amorphous InGaZnO_x (In/Ga/Zn molar ratio 2/3/1), Ga atom (bonded to 4 O at 1.81 to 1.89 Å) (the highest in coupling of 3 such), non-defective cell, melt-quench realization 4 by HSE06 on r2SCAN geometries (remark: such values missed their lab check; a learned potential made the glass) → ⁷¹Ga quadrupole coupling constant (C_Q) -13.7 MHz
gaseous SnMe3(SiH3), name: trimethyl(silyl)tin by binary-encounter-Bethe (BEB) theory on G0W0 levels//ωB97X-D3(BJ) (remark: not checked against measurements) → electron kinetic energy at the ionisation cross-section peak (E_peak) 62 eV
amorphous Si3N4 with NH2 and NH surface densities of 4.3 and 4.3 nm⁻², respectively, C atom (in a molecule with no bond to the surface; bonded to 3 H and C) of intact adsorbed EtOH, surface concentration Γ = 0.86 nm⁻² by r2SCAN ΔSCF on r2SCAN+rVV10 geometries (remark: not checked against measurements; one small patch, and a learned potential made the glass; the surface is metastable, as it has a lower form) → core-level C 1s binding-energy shift relative to C bonded to 3 H and C in gaseous EtOH -1.44 eV, initial-state part of the C 1s shift (relative to C bonded to 3 H and C in gaseous EtOH) -0.21 eV, final-state (screening) part of the C 1s shift (relative to C bonded to 3 H and C in gaseous EtOH) -1.23 eV
amorphous ternary oxide containing gallium and zinc in a mole ratio of 2 to 1, O atom (neighbours Ga at 1.81 Å (which has 4 O), Zn at 1.93 Å (4 O), Zn at 1.93 Å (4 O)), sample 6, generated by quenching, no defect introduced, smeared by 1 eV, energy axis anchored to the peak position measured for ZnO by r2SCAN with a full core hole (remark: not checked against measurements; a learned potential made the glass) → O K-edge XAS peak cross-section (1st of 2 peaks) 1.07 Mb, O K-edge XAS peak cross-section (peak 2 of 2) 0.43 Mb